DFT results

HSE06 on r2SCAN geometries predicts that an O atom (bonded to 2 In and 2 Zn; 3.47 Å from the defect) at interstitial H (charge -1; as a hydroxyl; nearest metals Zn at 2.3 Å, In at 2.6 Å, In at 2.8 Å, Zn at 2.9 Å and In at 2.9 Å) in amorphous In-Ga-Zn-O (In:Ga:Zn = 5:1:6) (remark: such values missed their lab check; a learned potential made the glass; it may ionize in a larger cell; metals trap two of the electrons, and in HSE06 such forms are almost never as stable as charge +1) has a quadrupole coupling C_Q of ¹⁷O of 3.19 MHz. HSE06 hybrid DFT gives wurtzite GaN co-doped with Zn (6.25% of cation sites) and Mo (2.08% of cation sites) (zero pressure, one Ga44Zn3MoN48 SQS, single-domain state) (remark: not checked against measurements) an elastic constant C11 of 350 GPa, an elastic constant C12 of 131 GPa, an elastic constant C13 of 95 GPa, an elastic constant C33 of 369 GPa and an elastic constant C44 of 94 GPa. optB88-vdW//rev-vdW-DF2 gives the reaction CHCH2CH2C* → CCH2CH2C* + H* on Ir(111) (remark: not checked against measurements) a reaction energy (each species adsorbed separately) of -0.57 eV. HSE06 on r2SCAN geometries predicts that an H atom (neighbours Ga at 1.60 Å (which has 3 O), In at 1.92 Å (5 O); nearest O at 2.41 and 2.51 Å) at an O vacancy holding two H (charge +2; as one H on metal and a hydroxyl; the missing O was bonded to 2 In, 1 Ga and 1 Zn; nearest metals Ga at 1.8 Å, In at 2.2 Å, Zn at 2.5 Å, In at 2.5 Å and In at 3.6 Å) in amorphous In-Ga-Zn oxide (In:Ga:Zn = 2:3:1) (remark: such values missed their lab check, which had only other elements; a learned potential made the glass) has a quadrupole coupling C_Q of ²H of 0.104 MHz and a field-gradient asymmetry η of 0.07. DD-PBE0 on r2SCAN+rVV10 geometries gives rutile TiO2 with 2 In for Ti and 2 F for O in 8 formula units (lowest arrangement found, stress-free, space group Amm2) (remark: not checked against measurements) a theoretical band gap of 3.8 eV. transition-state theory on HSE06-D3(BJ)//r2SCAN+rVV10 gives the reaction Ru(tmm)(CO)3 → Ru(tmm)(CO)2* + CO (Ru(tmm)(CO)3 = tricarbonyl(trimethylenemethane)ruthenium) at a full inhibitor layer of (dimethylamino)trimethylsilane (bound by SiMe3(NMe2) + H* → SiC3H9* + C2H7N; 3.0 per nm²), less one molecule per cell, on hydroxylated m-ZrO2(-111) with 4.5 bridging OH/nm² (1.33 nm² supercell, gas pressure 10 Pa) (remark: not checked against measurements; an unconfirmed saddle; with estimated vibrations) a Arrhenius activation energy of the reaction from the adsorbed state (250 °C) of 1.93 eV, a log10 of the rate constant of the reaction from the adsorbed state in s⁻¹ (250 °C) of -5.9, a log10 of the reverse rate constant in s⁻¹ (250 °C) of 9.6 and a log10 of the reaction probability per collision (250 °C) of -15.2. r2SCAN+rVV10 gives SiH(NMe2)3 adsorbed on bare Cu(111) (coverage 1.14 per nm², intact) a shortest bond from adsorbate H to surface Cu of 1.70 Å, a largest change in Si-H bond length on adsorption of 0.082 Å and a largest change in Si-N bond length on adsorption of -0.015 Å. GGA-PBEsol predicts that a H interstitial (H_i) in rock-salt ZrN in Fm-3m, #225 (in the energetically most favorable arrangement on its migration route) (remark: not checked against measurements) has an isotropic principal value of the elastic dipole (positive if it expands the crystal) of 4.5 eV. r2SCAN meta-GGA predicts that nitrogen-doped 3C-SiC (F-43m) with [N_Si] = 4.5×10²⁰ cm⁻³ (0.926% of that sublattice) (neutral dopant in a 3m configuration, repeated periodically, cell clamped at the dopant-free r2SCAN lattice, SO coupling ignored) (remark: not checked against measurements) has a theoretical mean energy of the minority-spin impurity band in the gap (above the valence band edge) of 0.39 eV, a theoretical bottom of the minority-spin impurity band in the gap (above the valence band edge) of 0.35 eV, a theoretical top of the minority-spin impurity band in the gap (above the valence band edge) of 0.46 eV, a filling of the minority-spin impurity band in the gap of 100 %, a share on N of the minority-spin impurity band in the gap of 22 % and a share on N's neighbors of the minority-spin impurity band in the gap of 23 %. r2SCAN-D4//ωB97X-D3(BJ) predicts that the gas-phase dissociative ionization e⁻ + ZnMe(StBu) → ZnMe⁺ + StBu + 2 e⁻ (remark: not checked against measurements) has a thermochemical threshold energy at 0 K of 10.85 eV. HSE06 hybrid DFT gives a Hf self-interstitial (Hf_i) in monoclinic HfO2 (charge +1, spin 1/2, about C1 symmetry, nucleus: O with 4 Hf at 2.11 to 2.25 Å, 2.24 Å from the atom with the most spin) an isotropic ¹⁷O hyperfine coupling a of -4.83 MHz, an axial ¹⁷O hyperfine coupling b (A∥ = a + 2b) of -2.10 MHz, a quadrupole coupling eQVzz/h of ¹⁷O of 2.23 MHz, a field-gradient asymmetry η of 0.77, a net spin on the atom (in its Voronoi cell) of 0.036 electrons and a net p spin on the atom (in its PAW sphere) of 0.005 electrons. r2SCAN+rVV10//rev-vdW-DF2 gives the reaction AlH3Cl* → AlH2Cl* + H* on Ru(0001) (remark: this method puts whole depositions too far uphill) a reaction energy (each species adsorbed separately) of 0.01 eV. r2SCAN-D4//ωB97X-D3(BJ) predicts that the gas-phase dissociation GaEt2Cl → GaEtCl + C2H5 (remark: not checked against measurements) has a bond dissociation energy at 0 K of 2.66 eV. PBE0-D3(BJ) on r2SCAN+rVV10 geometries predicts that the reaction Si-CH3 + H2 → Si-H + CH4 of one molecule with one Si-CH3 bond in OSG (SiCOH) with one methyl group per three Si atoms (modeled as Si30C10O55H30) (attack at the Si of one SiO3C1 unit, 1.83 Å bond taken as typical, leaving C attached to 3 H and 1 Si at 109°, 111° and 113° to this bond) (remark: the same calculation in r2SCAN+rVV10 missed its lab check on reaction energies; the glass is a bond-switching model) has a reaction energy (from the free gas and the empty glass, with the by-product removed to the gas, negative if favourable) of -0.02 eV. rev-vdW-DF2 predicts that CH3CH2OH adsorbed on the Mo(110) surface has a zero-point energy change on adsorption of 0.03 eV, a net Bader charge on the adsorbate of -0.06 e, a work function change on adsorption (one adsorbate per 1.12 nm²) of -0.90 eV and a highest harmonic wavenumber of the adsorbate of 3341 cm-1. HSE06 hybrid DFT gives a substitutional nitrogen impurity (N_O) in an amorphous oxide of In and Ga in the atomic ratio 1:1 (on a threefold O site with Ga (1.90, 1.92 Å) and In (2.24 Å) neighbors in the defect-free host, Fermi energy at the conduction band edge, with respect to ½N2 and ½O2) (remark: a learned potential made the glass; not checked against measurements, and a related check on crystals missed; a single hole may be bound too weakly; one site in one model; may include the glass's own relaxation) a formation energy (charge 0) of 4.32 eV. HSE06-D3(BJ)//r2SCAN+rVV10 gives the reaction Cl* + H* → HCl(g) (recombinative desorption) at two top atoms that surface each other across a trough (Ge-Cl and Ge-H) on H/Si(110) surface, H-covered everywhere but the reaction site (1.25 nm² simulation cell) (remark: not checked against measurements) a reaction energy (to the separated products) of 2.45 eV. harmonic transition-state theory on optB88-vdW//rev-vdW-DF2 gives the elementary step CNH2* → CNH* + H* on the Si-terminated (011) surface of PtSi (axes b < a < c) (remark: the same calculation in rev-vdW-DF2 missed its lab check on barriers) a log10 of the backward rate constant in s⁻¹ (300 °C, per site at unit coverages) of 3.7. rev-vdW-DF2//r2SCAN+rVV10 gives the reaction MoO2Cl2 → MoOCl2* + O* at a full inhibitor layer of ethanol (bound by EtOH → C2H5O* + ½ H2; 5.4 per nm²), less one molecule per cell, on bare Co(0001) slab (1.47 nm² periodic slab model) (remark: not checked against measurements; its electronic state is in doubt; the reference layer relaxed to a lower form) a reaction energy (from the separated reactants to the adsorbed products) of -0.71 eV. HSE06 ΔSCF on r2SCAN geometries gives the F-Al pair (F_O–Al_Hf) in ZrHfO4 in Pc, #7 (polar orthorhombic phase, Hf and Zr in alternate (001) planes, charge 0, on the O site with 2 Hf at 2.04 to 2.13 Å and 1 Zr at 2.17 Å, atom: Hf with 6 O at 2.01 to 2.25 Å and 1 F at 2.39 Å, 2.4 Å from the defect) (remark: such values missed their lab check, which had only other elements; the frozen core may make Hf's shifts 10 to 20% too large) a core-level Hf 4f binding-energy shift (relative to the perfect crystal) of 0.24 eV. HSE06+rVV10 on r2SCAN+rVV10 geometries predicts that one Rh adatom on freestanding perfect 1H-MoS2 monolayer with the in-plane lattice expanded by 6% biaxially (remark: not checked against measurements) has a barrier to pass through the sheet from its deepest site of 1.57 eV. r2SCAN+rVV10 with PBEsol's Born charges and ε∞ gives rutile TiO2 codoped with 1 Al_Ti and 1 F_O per 8 f.u. (most stable configuration found, (101)-oriented film coherently strained on IrO2, P1 symmetry, axes of the ideal rutile cell, monodomain, 0 K, fixed strain) (remark: this method missed its lab check; for one orientation of the dopants; r2SCAN+rVV10 missed a lab check of how strain shifts anatase's soft mode; undoped rutile TiO2 comes out much too soft) a polarization induced by 1 MV/cm (normal to the film, in the softer sense) of 8.29 μC/cm² and an energy density stored at 1 MV/cm (normal to the film, in the softer sense) of 4.09 J/cm³. HSE06 hybrid DFT gives a Nb interstitial (Nb_i) in diamond cubic Si (charge 0, spin 1/2, about C3v symmetry, nucleus: Nb with 10 Si at 2.45 to 2.81 Å, part of the defect and with the most spin) (remark: transition-metal guests' couplings missed their lab check; sensitive to the k-mesh; the orbital term is left out, and may be large) an axial ⁹³Nb hyperfine coupling b (A∥ = a + 2b) of 28.2 MHz. ωB97M-V//ωB97X-D3(BJ) gives gaseous SiMe2(NC4H8) (name: dimethyl(pyrrolidino)silicon) a change in the cation's energy on relaxing from the neutral's geometry of -1.15 eV and a change in the anion's energy on relaxing from the neutral's geometry of -0.58 eV. PBE0-D3(BJ)//ωB97X-D3(BJ) gives the gas-phase dissociative ionization e⁻ + TeH(SMe) → TeH⁺ + SMe + 2 e⁻ (remark: not checked against measurements) a thermochemical threshold energy at 0 K of 11.14 eV. PBE0-D3(BJ)//ωB97X-D3(BJ) predicts that the gas-phase dissociation CuCp(PF3) → CuCp + PF3 (remark: not checked against measurements) has a bond dissociation energy at 0 K of 1.94 eV. ωB97X-D3(BJ) gives gaseous Nb((CH3)3CNH)Cl4 a dipole moment of 5.23 D. B3LYP-D4/C-PCM gives the second transition state in the aqueous cleavage of the Ge-Ge bond of GeH(GeH3)2-GeH3 (a cluster model of germanium) by F⁻ (3 further explicit waters, etchant at 1 mol/L, direct path with no adduct; at this point: Ge-O forms and H transfer) a Ge-Ge distance (bond to the leaving group) of 4.307 Å, a magnitude of the imaginary frequency of 1378 cm-1, a Ge-O distance (forming bond) of 2.147 Å and an angle between the forming bond and the bond to the leaving group of 43 degrees. r2SCAN meta-GGA gives a C vacancy (V_C) in diamond (C) (total magnetic moment 2 μB for q = 0 and 3 μB for q = -1, metastable configuration at q = 0) (remark: this method missed its lab check) a transition level above valence band (0/-1) of 1.67 eV and a transition level below conduction band (0/-1) of 2.69 eV. HSE06-D3(BJ)//r2SCAN+rVV10 gives the reaction Al(C2H5)* + F* + Zn(C2H5)2(g) → Al(C2H5)2* + ZnF(C2H5)(g) at a top Al atom (originally bonded to 3 F and 3 O) on fluorinated α-phase Al2O3(0001) with 10.2 F per square nanometre (1.37 nm² supercell with the surface rebuilt) (remark: not checked against measurements; a state may be metastable; the starting site has a lower form; the surface has many rebuilt forms, and lower ones may exist) a reaction energy of the ligand's uptake of 1.65 eV. optB86b-vdW predicts that a parallel bilayer of SnS2 on HfS2 in AbC BcA stacking (sites lettered from the bottom, anions in capitals, strained to a common lattice) (remark: not checked against measurements; sensitive to the choice of valence shells) has an energy relative to AbC AbC stacking of 15.42 meV per unit cell and an interlayer spacing between the facing atomic planes of 3.060 Å. B2GP-PLYP-D3(BJ)//ωB97X-D3(BJ) predicts that gaseous OsCl3⁺ (triplet, cation of: osmium trichloride) (remark: the singlet is spin-contaminated, so the true gap is probably about twice this) has an electronic energy of the singlet relative to the triplet of 0.36 eV.